First-principles data

## hexagonal IrCo₅ (P6̄2m, #189)
PET-OMat-S (machine-learned potential) results
enthalpy of formation: 0.01 eV atom⁻¹

## monoclinic Zr₂NiGeSi (C2/m, #12)
PET-OMat-S (machine-learned potential) results
enthalpy of formation: -0.87 eV atom⁻¹

## monoclinic V₂Sn₂S₅Se₃ (Cm, #8), sheet, 1 layer
r2SCAN+D3(BJ) results
enthalpy of formation: -0.61 eV atom⁻¹

## Ta2VMo3 (P4/mmm)
PET-MAD-S 1.6 (machine-learned potential) results
enthalpy of formation: -0.16 eV atom⁻¹

## orthorhombic Sc₄Cu₄Al₄In₃Sn (Immm, #71)
MACE-MPA-0 (machine-learned potential) results
enthalpy of formation: -0.29 eV atom⁻¹

## rhombohedral SbSe₂ (R3̄m, #166)
PBEsol+D3(BJ) results
remark: doubtful: it includes the strain energy of another functional's geometry
enthalpy of formation: -0.13 eV atom⁻¹

## tetragonal Pt₄AgZn₅ (P4/mmm, #123)
MS-PBEl results
remark: doubtful: it includes the strain energy of another functional's geometry
enthalpy of formation: -0.46 eV atom⁻¹

## orthorhombic Ba₂SrPd (Immm, #71)
DFT-r2SCAN results
enthalpy of formation: -0.37 eV atom⁻¹